According to r2SCAN ΔSCF on HSE06 geometries, an added P atom (bonded to 3 Si at 2.17 to 2.19 Å; 0.3 Å into the 4H-SiC from the interface at the C face (000-1) of 4H-SiC) at a C dangling bond (backed by three Si) with P in place of the C (charge 0; 0.3 Å into the 4H-SiC from the interface at the C face (000-1) of 4H-SiC) in a stack of SiO2 on 4H-SiC(0001) and (000-1) (remark: atoms' shifts narrowly missed their lab check; one small model of the interface) has a binding-energy separation between the P 2p3/2 core level and the 4H-SiC VBM (calibrated with one measured line) of 127.24 eV.
According to RPBE//r2SCAN+rVV10, the removal of one surface atom as Au(g) on F adsorbed on clean Au(111), coverage 3.4 nm⁻² (0.87 nm² surface cell) (remark: not checked against measurements; an upper bound) has a minimum removal energy over the sites sampled, any ligands coming from the surface of 2.49 eV.
At the r2SCAN on r2SCAN+rVV10 geometries level, a free-standing (001) film of 6 cation layers cut from monoclinic (P21/c) Hf0.5Zr0.5O2 (Hf and Zr in alternate planes, 2×1 cell, bare, doped with 2 In for Hf and 1 O vacancy per 53 Å² cell, dopants in the outermost cation layer at the face with the lower vacuum level before doping) (remark: the same calculation in r2SCAN+rVV10 missed its lab check) shows an In segregation energy from the middle of the slab, negative values favourable of -0.826 eV per In.
According to PBEsol at r2SCAN's lattice, a Mg_Zr center in monoclinic zirconia (charge state -2, C1 symmetry) has an interatomic distance d_Mg–O from the defect Mg, averaged over 2 adjacent O atoms of 2.066 Å.
According to ωB97X-D3(BJ), the vapor-phase ligand metathesis of SiH2I2 with AlI3 giving SiHI3 and AlHI2 has a singlet TS entropy relative to isolated reactants (T = 298 K, p = 1 bar) of -191.1 J/(mol K) and a zero-point energy correction to the activation enthalpy from separated reactants (singlet pathway) of 1.5 kJ/mol.
At the HISS level, a nearest-neighbor Sn_Ga–V_As pair in ZB gallium arsenide (total magnetic moment 0 μB for q = +2 and 1 μB for q = +1) (remark: one charge is never the lowest (negative U)) shows a mass-weighted atomic displacement between the relaxed +2 and +1 charge states of 4.95 amu^½ Å and a ΔR_max between charge states +2 and +1 of 0.54 Å.
At the harmonic transition-state theory on rev-vdW-DF2 level, the reaction Mo(CH2CHCH2)Cp(CO)2* → Mo(CH2CHCH)Cp(CO)2* + H* on Mo(110) precovered with 11.4 O per nm² (surface cell area 1.75 nm²) (remark: this method missed its lab check on clean surfaces' barriers; the layer rearranges into a higher form than its reference, and a lower one may exist; the layer has a lower arrangement that the search missed; may be too fast, as any rise to the separated fragments isn't counted) shows a 200 °C forward rate constant, log10(k/s⁻¹) of 9.2, a 300 °C forward rate constant, log10(k/s⁻¹) of 9.8 and a 400 °C forward rate constant, log10(k/s⁻¹) of 10.3.
According to r2SCAN+rVV10 on rescaled r2SCAN geometries, Ar trapped at a vacancy of Al in OsAl in Pm-3m (Ar next to 7 Al and 4 Os, one Os atom moved from its own site to a site of Al, including the vacancy's formation, Ar taken from Ar gas, removed Al referred to the pure element) (remark: not checked against measurements) has a solution energy without ZPE correction of 9.32 eV and a solution energy including r2SCAN zero-point energy of 9.35 eV.